DFT results

With rev-vdW-DF2, we obtain for an antiparallel bilayer of H-WTe2 on H-MoTe2 in AbA CbC stacking (sites lettered from the bottom, anions in capitals, strained to a common lattice) (remark: not checked against measurements) an Ev vs. top-surface vacuum level of -4.907 eV and a conduction band minimum relative to the top vacuum level of -3.922 eV.
With r²SCAN+rVV10, we obtain for a WSSe/WSe2 heterobilayer with AbA CaC stacking (WSSe on top, Se-W-S from bottom to top) (stacking listed bottom to top, anions in uppercase, layers strained to a common in-plane lattice constant) (remark: not checked against measurements) a Γ-point valence band edge referenced to the upper vacuum level of -5.825 eV, a layer 1 contribution to the VBM (layers counted from the bottom) of 22 %, a layer 2 contribution to the VBM (layers counted from the bottom) of 78 %, a CBM at K vs. vacuum (top surface) of -4.345 eV, a fraction of the CBM probability density in layer 1 from the bottom of 0.00 % and a fraction of the CBM probability density in layer 2 from the bottom of 100 %.
Calculations on 6-layer MoS2 with AbA BcB AbA BcB AbA BcB stacking (stacking order: bottom → top, anions: uppercase) with rev-vdW-DF2 with spin-orbit coupling (remark: not checked against measurements) yield a Γ-point valence band edge referenced to the upper vacuum level of -5.537 eV, a layer 1 contribution to the VBM (layers counted from the bottom) of 4 %, a layer 2 contribution to the VBM (layers counted from the bottom) of 18 %, a layer 3 contribution to the VBM (layers counted from the bottom) of 28 %, a layer 4 contribution to the VBM (layers counted from the bottom) of 31 % and a layer 5 contribution to the VBM (layers counted from the bottom) of 16 %.
With PBEsol with spin-orbit coupling, we obtain for 2D SnTe (monolayer, SnS prototype) (under +2% biaxial strain, relaxed from a polar initial structure) (remark: not checked against measurements) a valence band maximum relative to the vacuum above (at 0.78 of the way from Γ to X) of -4.221 eV and a conduction band minimum relative to the vacuum above (at 0.80 of the way from Γ to X) of -3.605 eV.